Computed values

At the r2SCAN level, orthorhombic GaAu2Sr [Pnma, No. 62] shows a DOS at E_F with SOC of 0.22 per eV per atom.